Simulation summary

1. Ag2B2Se3S (C2, no. 5), (210)-oriented surface, top layer Se, then AgB2Se, from the bulk band edges: r2SCAN meta-GGA EA 3.58 eV
2. CuTbS2 (P2_1/c, no. 14), (102)-oriented surface, top layer Cu, then Tb, from the bulk band edges: r2SCAN meta-GGA (remark: 4f levels left out) EA 3.29 eV
3. K2BeF4 (Pnma), (100) surface, ending in KF over K, from the bulk band edges: HSE06 hybrid DFT EA -0.47 eV
4. RhScMgO4 (Imma, no. 74), (101)-oriented surface, top layer a half layer of Sc, then Mg, from the bulk band edges: r2SCAN meta-GGA EA 1.83 eV
5. ZnMgSi2As4 (I-4, no. 82), (001)-oriented surface, top layer a half layer of As, then ZnSi, from the bulk band edges: r2SCAN meta-GGA EA 4.07 eV
6. TaYSr2O6 (I4/m, no. 87), (001)-oriented surface, top layer YTaO4, then O, from the bulk band edges: HSE06 hybrid DFT EA 0.54 eV
7. LaTaO4 (C2/c), (11-1) surface, ending in O over La, from the bulk band edges: HSE06 hybrid DFT EA 0.49 eV
8. VBaO3Cl (Pnma, no. 62), (101)-oriented surface, top layer Cl, then Ba, from the bulk band edges: r2SCAN meta-GGA EA 4.59 eV